DFT results

Calculations on tetragonal Au4Cu9Sr in I4/mcm with DFT-r2SCAN yield a bulk modulus of 122 GPa.
With r²SCAN+U, we obtain for monoclinic CuOTl in C2/m a bulk modulus of 25 GPa.